## thermal ALD of molybdenum films on Mo(110) from MoCl4, with O2 as the second reactant, doses: 10 Pa for 2 s then 100 Pa for 10 s, with 5 s purges
a mean-field microkinetic model on RPBE//rev-vdW-DF2 (worse than guessing on published processes) results
remark: this model missed its lab check; saturation is unsure, as dense layers rebuild the surface; no growth of Mo; that may be false, as this functional puts deposition too far uphill
net number of Mo atoms deposited per unit area per cycle at 400 °C: -0.052 atoms/nm²